DFT results

r²SCAN+rVV10 predicts that an N atom (bonded to 2 N, and to 2 Mo of the surface) of intact adsorbed benzotriazole on O(2×1)/Mo(110) with threefold-hollow adsorption at θ_O = 0.5 (θ = 0.89 nm⁻²) has a smallest bond length d(N–N) of 1.34 Å, a N-N bond length (max) of 1.36 Å, a d_min(N_ads–Mo_surf) of 2.11 Å, a longest adsorbate–surface N–Mo bond of 2.65 Å and a vertical offset Δz from the highest non-H atom of the pre-adsorption surface of 0.7 Å.

r²SCAN+rVV10 predicts that an N atom (bonded to 2 N, and to Ru of the surface) of intact adsorbed benzotriazole on bare Ru(0001) slab (θ = 0.99 nm⁻²) has a smallest bond length d(N–N) of 1.37 Å, a N-N bond length (max) of 1.50 Å, an adsorbate–surface N–Ru bond length of 2.11 Å and a vertical offset Δz from the highest non-H atom of the pre-adsorption surface of 2.0 Å.